Calculated properties

formula & case & functional & remark & result \\
\hline
the gas-phase reaction TiH2 → TiH + H & - & a collision-limit estimate on CCSD(T)//PBE0-D3(BJ) & not checked against measurements; a large T1 diagnostic & log10 of an upper bound on the high-pressure rate constant in s⁻¹ at 200 °C -14.7; log10 of an upper bound on the high-pressure rate constant in s⁻¹ at 300 °C -9.4; log10 of an upper bound on the high-pressure rate constant in s⁻¹ at 400 °C -5.6 \\
La in place of Hf at the head-to-tail 90° domain wall on (011) in polar orthorhombic (Pca21) HfO2 & a twin that exchanges b and c, by the operation (a,c,b), charge -1, defect at (0, 0, 0) of the non-polar parent's cell, one defect per 74 Å² of wall, wall moving with oxygen staying in its cation tetrahedron & r2SCAN on r2SCAN+rVV10 geometries & not checked against measurements; the periodic cell distorts the wall's potential step; the wall slides freely from some places; uncorrected for its images' field, which can attract the wall & overall energy barrier for the domain wall to pass the defect, easier direction 0.292 eV; highest overall energy barrier for domain-wall motion past the defect in the harder direction 0.451 eV \\
a free-standing (-101) film of 8 cation layers cut from monoclinic (P21/c) Hf0.5Zr0.5O2 & Hf and Zr in alternate planes, with 1 × (O added as a peroxide) on each face per 35 Å² cell & HSE06 on r2SCAN+rVV10 geometries & not checked against measurements; the k-mesh can miss a band edge & electron affinity E_ea of the termination with the higher vacuum energy, using the bulk conduction band edge 3.74 eV; depth of the bulk conduction band minimum below vacuum on the lower-vacuum-level side 2.48 eV \\
free-standing 2H-WSe₂ monolayer with an adsorbed Sc atom & - & hybrid DFT (HSE06) & the same atoms are lower as another defect; not checked against measurements & binding energy of the free neutral atom to the sheet (positive if bound) 0.76 eV \\